{"compound": "orthorhombic ScHO₂", "space_group": "Cmc2₁", "system": "external pressure of 6 GPa", "method": "r2SCAN+D3(BJ)", "distance from Sc to its farthest first-shell neighbor [Å]": 2.142, "volume change [%]": -6.132}
{"compound": "Sn3Ge7", "space_group": "R3m", "method": "PBE", "density of states N(E) averaged over approximately EF ± 0.2 eV [states/eV per atom]": 0.117}
{"compound": "ZrSiC2", "space_group": "P3m1", "system": "on the lattice of TaSiC2", "method": "r2SCAN", "theoretical minimum direct energy gap [eV]": 0.863}
{"compound": "orthorhombic hafnium zirconium titanium nitride (Hf₂ZrTiN₄)", "space_group": "Cmmm", "method": "PBEsol", "a-axis length [Å]": 6.280, "lattice constant b [Å]": 8.884, "c-axis lattice parameter [Å]": 3.147, "density [g/cc]": 10.44, "mean distance to the closest neighbouring atom [Å]": 2.197, "shortest bond length from Hf to its first coordination sphere [Å]": 2.222}
{"compound": "rhombohedral Ti₇CN₆", "space_group": "R3̄m", "system": "+1.2% strain applied along the [0001] axis", "method": "PET-OMat-S (machine-learned potential)", "volume per atom [A^3/atom]": 10}
{"compound": "orthorhombic Ti-Ta-Ru compound TiTa₃Ru₄", "space_group": "Cmmm", "method": "PBEsol", "density of states N(E) averaged over approximately EF ± 0.2 eV [states/eV per atom]": 0.939}
{"compound": "NbWS2Se2", "system": "sheet", "method": "PBE", "work function φ [eV]": 5.6}
{"compound": "tetragonal Mn-Co compound Mn₃Co", "space_group": "P4/mmm", "system": "under biaxial strain of +3% in the (001) plane", "method": "PBE", "remark": "doubtful", "net magnetic moment μ [Bohr magnetons per atom]": 1.5}